Crystal, System, Method, Remark, Distance from the attacked Si to the leaving F [Å], Distance from the attacked Si to the molecule's attacking H [Å], Distance from the molecule's attacking H to the transferred H [Å], Distance from the leaving F to the transferred H [Å]
fluorosilicate glass (SiOF) with 7% F (modelled as Si36F8O68), "reaction Si-F + H2 → Si-H + HF of one molecule with one Si-F bond, at one 1.59 Å bond picked for a low transition state, with the attacked Si bonded to F at 1.59, O at 1.60, O at 1.60 and O at 1.62 Å, and the leaving F to 1 Si, with the molecule beside it, before it reacts", r²SCAN+rVV10, the glass is a bond-switching model, 1.59, 4.19, 0.75, 5.24